First-principles data

rev-vdW-DF2 predicts that Zn4ZrSb2As2 (P4/mmm, no. 123) has a density of states within about 0.2 eV of the Fermi energy of 0.294 states/eV per atom.
LDA (VWN) gives ZrN (P63/mmc, no. 194) (on the lattice of NbN) a density of states within about 0.2 eV of the Fermi energy of 0.332 states/eV per atom and an average vF of 6.235 10⁵ m/s.
GGA-PBEsol predicts that Ge3Pb3C2 (R3m) has a density of states within about 0.2 eV of the Fermi energy of 0.257 states/eV per atom.
PBEsol+U gives CuGeO2 (P4/nmm, no. 129) (at 5 GPa) a density of states within about 0.2 eV of the Fermi energy of 0.278 states/eV per atom.
r2SCAN+rVV10 predicts that YFe2Si2 (I4/mmm) has a density of states within about 0.2 eV of the Fermi energy of 0.760 states/eV per atom.
GGA-PBE predicts that TaSi3C3Sn (P3m1, no. 156) has a density of states within about 0.2 eV of the Fermi energy of 0.501 states/eV per atom.
GGA-PBEsol gives Li3Ag3PAs (P3m1, no. 156) (at 5 GPa) a density of states within about 0.2 eV of the Fermi energy of 0.055 states/eV per atom.
GGA-PBEsol gives TaNb3AsP3 (Pmm2) (+0.75% uniaxial strain along [100]) (remark: doubtful) a density of states within about 0.2 eV of the Fermi energy of 0.114 states/eV per atom.
GGA-PBE gives MgCu2VO4 (P-6m2, no. 187) (remark: doubtful) a density of states within about 0.2 eV of the Fermi energy of 0.205 states/eV per atom.
WC gives WGeSi (Cm, no. 8) a density of states within about 0.2 eV of the Fermi energy of 0.147 states/eV per atom.
PW91 predicts that B2 NiMn (Pm-3m, no. 221) (-3% uniaxial strain along [111]) has a density of states within about 0.2 eV of the Fermi energy of 0.774 states/eV per atom, an average vF of 3.393 10⁵ m/s, a spin polarization ratio near the Fermi energy of -64.36 % and a maximum spin magnetic moment on a single atom of 3.342 μB.
PBE+D2 predicts that ordered Sn0.125Ge0.875 (P-43m, no. 215) (remark: doubtful) has a density of states within about 0.2 eV of the Fermi energy of 0.032 states/eV per atom.
LDA predicts that KPdIn (F-43m, no. 216) (at 4.5 GPa) has a density of states within about 0.2 eV of the Fermi energy of 0.497 states/eV per atom.
r²SCAN predicts that MgTaInC (P-6m2) has a density of states within about 0.2 eV of the Fermi energy of 0.484 states/eV per atom.
rVV10 gives Fe4Co3Ni (I4/mmm, no. 139) (+2.4% biaxial strain in the (100) plane, other dimensions held) a density of states within about 0.2 eV of the Fermi energy of 1.106 states/eV per atom, a spin polarization ratio near the Fermi energy of -72.09 % and a maximum spin magnetic moment on a single atom of 2.787 μB.
r²SCAN predicts that TiTaAlC (P-3m1, no. 164) (-3% biaxial strain in the (0001) plane) has a density of states within about 0.2 eV of the Fermi energy of 0.267 states/eV per atom.
GGA-PBEsol predicts that rock-salt ZrO (remark: doubtful) has a density of states within about 0.2 eV of the Fermi energy of 0.486 states/eV per atom.
LDA predicts that Ge5C (I-4m2, no. 119) (remark: doubtful) has a density of states within about 0.2 eV of the Fermi energy of 0.099 states/eV per atom.
WC predicts that LiAg2Cd (Fm-3m, no. 225) has a density of states within about 0.2 eV of the Fermi energy of 0.300 states/eV per atom and an average vF of 11.85 10⁵ m/s.
GGA-PBEsol predicts that W2ZrSi2 (I4/mmm, no. 139) (on the lattice of Co2ZrSi2) has a density of states within about 0.2 eV of the Fermi energy of 0.743 states/eV per atom.
GFN1-xTB (tight binding) predicts that Ge-II has a density of states within about 0.2 eV of the Fermi energy of 0.401 states/eV per atom, an average vF of 12.50 10⁵ m/s, a G_VRH of 29.49 GPa, an E_VRH of 80.57 GPa and an energy difference ΔE with respect to the P63/mmc phase of 454.8 meV/atom. Measurements on Ge (Fd-3m) find a shear modulus of 52 GPa (300 K) and a Young's modulus of 131.6 GPa (isotropic aggregate from single-crystal data).
GGA-PBEsol predicts that PtAu (Pm-3m, no. 221) has a density of states within about 0.2 eV of the Fermi energy of 0.714 states/eV per atom, an average vF of 4.821 10⁵ m/s, a G_VRH of 34.59 GPa, an E_VRH of 98.66 GPa, a ΔE relative to the CuPt-type structure of 95.89 meV/atom and a Poisson's ratio (Hill) of 0.426.
optB88-vdW predicts that HfNb2CN2 (P3m1, no. 156) (+4.5% shear strain between [1-100] and [0001]) has a density of states within about 0.2 eV of the Fermi energy of 0.413 states/eV per atom.
GGA-PBEsol gives B2 RuAl (+2% uniaxial strain along [111]) a density of states within about 0.2 eV of the Fermi energy of 0.797 states/eV per atom, an average vF of 5.536 10⁵ m/s, an energy relative to the unstrained structure of 5.181 meV/atom and a σ (uniaxial, tension positive) of 6.143 GPa.
optB88-vdW predicts that PtAgCuAl (Pmmm, no. 47) (+1.6% uniaxial strain along [010], other dimensions held) has a density of states within about 0.2 eV of the Fermi energy of 0.371 states/eV per atom, an average vF of 7.318 10⁵ m/s, an energy relative to the unstrained structure of 2.264 meV/atom and a σ (uniaxial, tension positive) of 3.149 GPa.
GGA-PBE predicts that TaN (P63/mmc, no. 194) has a density of states within about 0.2 eV of the Fermi energy of 0.259 states/eV per atom.
GGA-PBE gives Pb2TiTaO6 (Fm-3m, no. 225) (at 4 GPa) a density of states within about 0.2 eV of the Fermi energy of 0.280 states/eV per atom.
PW91 predicts that CoCrGe2 (P21, no. 4) has a density of states within about 0.2 eV of the Fermi energy of 0.709 states/eV per atom, a spin polarization ratio near the Fermi energy of -17.82 % and a maximum spin magnetic moment on a single atom of 0.817 μB.
LDA gives an atomically thin sheet of NiPS4 a density of states within about 0.2 eV of the Fermi energy of 0.534 states/eV per atom.
LDA predicts that MnCoNi6 (R-3m, no. 166) (at 16 GPa) has a density of states within about 0.2 eV of the Fermi energy of 1.452 states/eV per atom, a spin polarization ratio near the Fermi energy of -15.49 % and a maximum spin magnetic moment on a single atom of 2.568 μB.
vdW-DF-cx predicts that TaC (P3m1, no. 156) has a density of states within about 0.2 eV of the Fermi energy of 0.684 states/eV per atom.
GGA-PBE gives Sr2TiRuO6 (I4/m) (-0.5% biaxial strain in the (001) plane) a density of states within about 0.2 eV of the Fermi energy of 0.246 states/eV per atom, a spin polarization ratio near the Fermi energy of -81.48 %, a maximum spin magnetic moment on a single atom of 1.370 μB, an energy relative to the unstrained structure of 0.702 meV/atom and a mean biaxial stress (tension positive) of -1.553 GPa.